Computed values

## tetragonal magnesium zinc selenide (MgZnSe$_2$) in #115, gold atom occupying a magnesium lattice site ($\mathrm{Au_{Mg}}$), an ordered alloy
r2SCAN+rVV10 results
nearest-neighbour distance d$_{NN}$ of Au (neighbour: Se), charge 0: 2.55 Å
distance of the Au atom from the lattice site, charge 0: 0.04 Å
nearest-neighbour distance d$_{NN}$ of Au (neighbour: Se), charge -1: 2.60 Å
distance of the Au atom from the lattice site, charge -1: 0.04 Å